Simulation summary

When interstitial H near the interface of HfO2/SiO2 on Si0.75Ge0.25(001) strained to Si (1.4 Å into the amorphous SiO2 from interface 1, the upper (001) face of Si0.75Ge0.25 against SiO2, bonded to 2 Si at charge +1, bonded to 1 Si at charge -1) is calculated with hybrid DFT (HSE06) (remark: one site in one model; its rebonding leaves an atom further out short of a bond; this method missed its lab check), the Franck–Condon (vertical) charge transition level, 0 → -1, above the Si0.75Ge0.25 valence band edge is 0.97 eV, the reorganization energy in the final charge state, q = 0 → -1 is 0.32 eV and the 1D configuration coordinate offset ΔQ, charge states 0/-1 is 2.9 amu^½ Å.

When platinum on the titanium site (PtTi) in rutile TiO2 (P4_2/mnm) (spin state with total moment 1 μB for defect charge -1 and 0 μB for defect charge -2) is calculated with DD-r²SCAN (remark: the spin is unsure; depends on the cell's size; the host also self-traps holes; such values missed their lab check), the vertical emission energy for radiative capture of a hole by the defect in charge state -2 is 2.71 eV.

When F diffusion into the Si-terminated (112) surface of tetragonal WSi2 (4 F adatoms per cell (4.8 per nm²), the least tightly bound one going from its lowest-energy absorbed state up to 2.15 Å deep to the lowest-energy one 2.15–4.3 Å deep, the rest staying on the surface) is calculated with BEEF-vdW on rescaled rev-vdW-DF2 geometries (remark: not checked against measurements; a host atom moved far off its site), the overall barrier height excluding zero-point energy is 3.01 eV.

We ran PBEsol on rescaled r²SCAN geometries on a free-standing 2.96 nm thick (111) film of Ta (Im-3m) (31 atomic layers, 300 K, current along [1-21]) (remark: not checked against measurements; functionals differ widely on its moments) and found that its width-normalized ballistic conductance is 30.0 G₀/nm, its ballistic conductance per unit area is 0.791 ×10¹⁵ S/m², its per-area ballistic conductance ratio (G/A)/(G/A)_bulk is 0.437 and its CRTA conductivity divided by the bulk value at identical τ is 0.216.

We ran rev-vdW-DF2 on an ordered monolayer of the phosphonic acid C18H39O3P (R-PO(OH)2 → RPO3* + H2, R = octadecyl) on pristine (0001) facet of Ru (areal density 3.17 nm⁻², 1-molecule supercell) (remark: this kind of calculation missed its lab check; such changes were mostly too negative) and found that its work function change upon coating is -1.04 eV.

We ran DFT (LDA) on a bilayer of SnSSe (S-Sn-Se from the bottom) on SnSSe (Se-Sn-S from the bottom) in AcB BcA stacking (sites lettered from the bottom, anions in capitals) (remark: not checked against measurements) and found that its energy relative to AcB CaB stacking is 93.64 meV per unit cell and its vertical distance between the nearest atomic planes of adjacent layers is 3.652 Å.

We ran HISS on interstitial H near the interface of amorphous Al2O3 on bixbyite In2O3(001) (2.1 Å into the bixbyite In2O3 from interface 1, bonded to 1 O at charge +1, bonded to 1 In at charge -1) (remark: one site in one model; a metastable level in HSE06; not converged with the cell's size; the same calculation in HSE06 missed its lab check) and found that its position of the 0/-1 defect level above the bixbyite In2O3 valence band maximum is 2.67 eV.

We ran RPBE//r²SCAN+rVV10 on the reaction O-Sn(iPr)(NMe2)2* + H2O → O-Sn(iPr)(NMe2)(OH)* + HNMe2 (co-reactant's ligand exchange; following O-H* + Sn(iPr)(NMe2)3 → O-Sn(iPr)(NMe2)2* + HNMe2; the grafted Sn is bonded to one O of the surface) on rutile SnO2(110), hydroxylated with 4.7 terminal OH/nm² and 4.7 bridging OH/nm² (1.29 nm² slab cell) (remark: not checked against measurements; sensitive to the slab's thickness) and found that its binding energy before reaction (negative if bound) is -0.26 eV.

We ran DFT (r2SCAN) on Na interstitial in a-Ta4N (relaxed from the largest voids, site-averaged) (remark: this method missed its lab check; a learned potential made the glass; single hops understate the barrier to diffusion) and found that its Em of the easiest single hop is 2.07 eV and its transition-state solution energy for the easiest hop, relative to bulk sodium is 4.56 eV.

We ran PBEsol on r²SCAN geometries on one impact of a neutral 25 eV Ar atom on OCH3-bearing α-cristobalite SiO2(101), 4.9 per nm² (incident along the normal, aimed at a point 0.1 Å from the highest Si atom, on a line that passes 1.24 Å from H 1.9 Å above the top and 1.33 Å from C 0.8 Å above the top, slab at 0 K, at the moment of the greatest force on the projectile) (remark: not checked against measurements; one trajectory, not a mean) and found that its PE vs. resting slab + distant projectile is 6.54 eV.

When the reaction Ge2H6(g) → Ge2H5* + H* (dissociative adsorption; Ge2H5 goes to the Sn atom and H to the Ge atom) at neighbouring atoms of two dimers in one row (bare Ge and bare Sn) on clean Ge(001)-(2×1) surface (2.56 nm² slab cell) is calculated with rev-vdW-DF2//r²SCAN+rVV10 (remark: r2SCAN+rVV10 missed its lab check on barriers), the barrier height referenced to the adsorbed state is 0.58 eV, the transition state energy with respect to the isolated reactants is 0.09 eV, the reverse activation energy is 1.19 eV and the effective energy barrier (largest climb from any state to any later state on the path) is 0.58 eV.

We ran r²SCAN+rVV10 + SOC on Sb substituting for S in free-standing monolayer GaS (remark: such values missed their lab check) and found that its (+/0) thermodynamic transition level above the valence band edge is -0.11 eV, its (+/0) thermodynamic transition level below the conduction band edge is 2.91 eV, its vacuum-aligned ε(+1/0) is -6.60 eV, its (0/−) thermodynamic transition level above the valence band edge is 1.01 eV, its (0/−) thermodynamic transition level below the conduction band edge is 1.80 eV and its vacuum-aligned ε(0/-1) is -5.48 eV.

We ran optB88-vdW on rev-vdW-DF2 geometries on an ordered monolayer of the carboxylic acid C7H6O2 (R-COOH → RCOO* + ½ H2, R = phenyl) on bare (100) surface of TiC (areal density 3.57 nm⁻², 1-molecule supercell) (remark: not checked against measurements; noisy by about 0.05 eV) and found that its bare-surface work function Φ0 is 4.70 eV.

We ran r²SCAN+rVV10 on a short-circuited ZrN(111)/Al0.75Y0.25N(0001)/ZrN(111) capacitor with a wurtzite film and Zr-terminated electrodes (film thickness 8 cation layers, ordered zigzag chains of the minor cation, B1-ZrN constrained to the film's in-plane lattice, abrupt junctions, one domain, polarization towards the junction considered) (remark: not checked against measurements) and found that its areal density of Y(film)–Zr(electrode) contacts is 8.1 per nm², its shortest Y(film)–Zr(electrode) distance is 3.33 Å and its mean contact distance d(Y_film–Zr_electrode) is 3.35 Å.

When HCO coadsorbed with EtCp on Ir(211) (EtCp preadsorbed at 1.6 nm⁻²) (simulation cell of 1.82 nm² in the surface plane) is calculated with rev-vdW-DF2, the shortest C–Ir bond length between adsorbate and surface is 1.93 Å, the shortest O–Ir bond length between adsorbate and surface is 2.12 Å, the C–H bond length in the adsorbate is 1.11 Å and the C–O bond length in the adsorbate is 1.28 Å.

When CH3CH2I* dissociation into C2H5* + I* on the Mo(110) surface at an acac coverage of 2.3 nm⁻² (1.75 nm² cell, acac: acetylacetonate) is calculated with r²SCAN+rVV10//rev-vdW-DF2 (remark: the same calculation in rev-vdW-DF2 missed its lab check on clean surfaces' barriers; the layer has a lower arrangement that the search missed; any barrier to entering the layer is left out), the ETS − E(gas-phase reactant) is -0.43 eV.

We ran DFT (PBEsol) on random substitution of nickel by ruthenium in cubic NiAl (Pm-3m) (24% of Ni sites, equivalent to 11.8 per 100 total lattice sites) and found that its typical nearest-neighbour Ru–Ru separation is 2.95 Å, its typical shortest Ru–Ni distance for each Ru atom is 2.85 Å, its typical shortest Ru–Al distance for each Ru atom is 2.50 Å, its typical nearest-neighbour Ni–Ni separation is 2.85 Å, its typical shortest Ni–Al distance for each Ni atom is 2.47 Å and its typical nearest-neighbour Al–Al separation is 2.84 Å.

We ran harmonic transition-state theory on optB88-vdW//rev-vdW-DF2 on the reaction Ru(chd)(CO)3* → Ru(chd)(CO)2* + CO* on Al-terminated RuAl(100) precovered with 22.3 Ru per nm² (1.61 nm² cell, chd: 1,3-cyclohexadiene) (remark: the same calculation in rev-vdW-DF2 missed its lab check on clean surfaces' barriers; the barrier may be too high, as the path starts above the reactants' lowest state; the search may have missed a lower arrangement of the layer; may be too fast, as any rise to the separated fragments isn't counted) and found that its common logarithm of the reaction probability per molecule striking the surface from the gas at 300 °C is 0.0.

We ran DFT (r2SCAN) on Ge on La's site in hexagonal La2O3 (P-3m1) (net spin 1 μB at charge 0 and 0 μB at charge -1, in a metastable form at charge 0) (remark: one charge is never the lowest (negative U); this method missed its lab check) and found that its (0/−) thermodynamic transition level above the valence band edge is 1.72 eV and its (0/−) thermodynamic transition level below the conduction band edge is 2.51 eV.

When an O atom (bonded to 4 Zn; 3.30 Å from the defect) at an O vacancy (charge +2; the missing O was bonded to 2 In and 2 Zn; nearest metals Zn at 2.3 Å, Zn at 2.4 Å, In at 2.5 Å, In at 2.6 Å and Zn at 2.9 Å) in amorphous In-Zn oxide (In:Zn = 1:3) is calculated with DFT (r2SCAN) (remark: not checked against measurements; a learned potential made the glass; without the cell's charged background, about 0.2 eV higher per unit of positive charge; with the core hole its sign may differ), the initial-state O 1s core-level binding energy shift relative to the O average in the defect-free film is 0.47 eV and the initial-state chemical shift of the O 1s XPS binding energy from the same atom's defect-free value is 0.26 eV.

We ran r²SCAN molecular dynamics on the recoil ejection of In from the surface of bare bixbyite In2O3(111) (kick along the outward normal to the In atom, which has 5 In-O bonds to the surface and lies 0.87 Å below the highest atom, 1.78 nm² cell at 0 K, one trajectory after a recoil of 15.89 eV) and found that its normal component of the In kinetic energy after 10.04 fs is 14.96 eV, its normal component of the In kinetic energy after 21.08 fs is 13.14 eV, its normal component of the In kinetic energy after 33.02 fs is 10.79 eV, its normal component of the In kinetic energy after 44.04 fs is 8.71 eV, its normal component of the In kinetic energy after 58.98 fs is 6.67 eV and its normal component of the In kinetic energy after 72.82 fs is 5.79 eV.

We ran DFT (r2SCAN) on Be on Ga's site next to interstitial F in wurtzite GaN (P63mc) (charge -1, Cs symmetry, local vibrational mode: the 4th highest of 7, in a phonon gap) and found that its KE(defect Be)/KE(mode) is 0.32, its normalized kinetic energy distribution (KED) weight in the mode for a neighboring N atom 1.81 Å away from the defect's Be is 0.18, its normalized kinetic energy distribution (KED) weight in the mode for a neighboring N atom 2.07 Å away from the defect's F is 0.09, its KE(defect F)/KE(mode) is 0.08, its normalized kinetic energy distribution (KED) weight in the mode for a neighboring N atom 1.80 Å away from the defect's Be is 0.07 and its normalized kinetic energy distribution (KED) weight in the mode for a neighboring N atom 1.79 Å away from the defect's Be is 0.04.

When the HfSe2(1L)/In2Te3(1L) stack (polar In2Te3, α-In2Se3 prototype) (√3×√3 polar layer rotated 30° and strained to the 2×2 HfSe2 lattice, octahedrally coordinated side toward the overlayer, polarization away from it) is calculated with r²SCAN+rVV10 (remark: not checked against measurements), the valence band maximum relative to the vacuum above (at 0.43 of the way from Γ to K in the supercell's folded zone) is -5.868 eV, the VBM weight on layer 1 from the bottom is 100 %, the VBM weight on layer 2 from the bottom is 0.00 %, the energy of the conduction band bottom at the supercell zone center relative to the top-side vacuum is -4.992 eV, the layer 1 contribution to the CBM (layers counted from the bottom) is 1 % and the layer 2 contribution to the CBM (layers counted from the bottom) is 99 %.

We ran rev-vdW-DF2 on Co(CO)4(ads) on (Co,Si)-terminated CoSi(100) with CH3(ads) already present at 5.1 nm⁻² (simulation cell of 1.17 nm² in the surface plane) (remark: a pose with a barely broken bond is lower; an adsorbed state may be short-lived; it may split as it lands) and found that its net atoms-in-molecules (AIM) charge of the adsorbate is -0.61 e, its ΔΦ (after minus before adsorption) is 1.08 eV and its largest harmonic frequency of the adsorbed species is 2004 cm-1.